First-principles data

Hf<sub>5</sub>C<sub>4</sub>P in Immm
functional: HSE06 hybrid DFT
density of states within about 0.2 eV of the Fermi level: 0.123 states/eV per atom

C<sub>3</sub>H<sub>6</sub>N<sub>8</sub> in P-1, under 1 GPa pressure
functional: r2SCAN+D3(BJ)
lattice constant a: 6.059 Å
lattice constant b: 6.906 Å
lattice constant c: 7.809 Å
density: 1.884 g/cm³
mean distance to the nearest neighbour: 1.165 Å
shortest distance from C to its first shell of neighbours: 1.305 Å

HfNbVTe<sub>6</sub> in P3m1
functional: r2SCAN+rVV10
net moment: 0.20 μB per atom

Zr<sub>6</sub>O<sub>3</sub>N in R32, R32 chemical order, 0% hetero-pairs
functional: SevenNet-l3i5 (machine-learned potential)
energy relative to the R3 order: 9.174 meV/atom

Ta2Ni3 in P4/nmm, +0.5% biaxial strain in the (001) plane
functional: r2SCAN meta-GGA
strain normal to the (001) plane: -0.422 %

Hf2WS2Se4 in P3m1
functional: rev-vdW-DF2
volume: 22.9 Å³ per atom

Mo<sub>3</sub>Ru<sub>3</sub>Ga<sub>2</sub> in R3m
functional: PET-MAD-S 1.6 (machine-learned potential)
volume: 14.5 Å³ per atom

VTiTaO<sub>6</sub> in P4<sub>2</sub>nm
functional: WC
largest spin moment on one atom: 1.522 μB

PdZnC<sub>4</sub>N<sub>4</sub> in P4<sub>2</sub>/mcm, under 3 GPa pressure
functional: DFT (PBEsol)
volume: 17.1 Å³ per atom

cubic CaSiO<sub>3</sub> perovskite in Pm-3m, -4.5% axial strain along [001] at fixed cross-section
functional: r2SCAN meta-GGA
hole mass (harmonic mean over directions): 0.875 m_e
energy relative to the unstrained cell: 27.14 meV/atom
uniaxial stress, positive in tension: -22.09 GPa

KLaZr<sub>2</sub>O<sub>6</sub> in P4/mmm
functional: DFT (PBEsol)
mean electron mass: 0.56 electron masses

Pd<sub>4</sub>FeNi<sub>4</sub> in I4/mmm
functional: r2SCAN meta-GGA
density of states within about 0.2 eV of the Fermi level: 0.685 states/eV per atom
spin polarisation near the Fermi level: -63.25 %
largest spin moment on one atom: 3.352 μB

H<sub>4</sub>CrO<sub>2</sub>I<sub>2</sub> in Pmna, under 2.5 GPa pressure
functional: HSE06 hybrid DFT
largest spin moment on one atom: 3.692 μB
median energy of the optical transitions: 9.271 eV

Mn<sub>2</sub>AgSnTe<sub>4</sub> in I-42m
functional: r2SCAN meta-GGA
remark: doubtful
density of states within about 0.2 eV of the Fermi level: 0.481 states/eV per atom

MgCd<sub>2</sub>Te<sub>3</sub> in Imm2
functional: r2SCAN meta-GGA
elastic Debye temperature: 170.4 K

KErO<sub>2</sub> in R-3m, ε_[0001] = +0.8%, uniaxial
functional: PET-OMat-S (machine-learned potential)
energy relative to the unstrained cell: 0.418 meV/atom
uniaxial stress, positive in tension: 1.055 GPa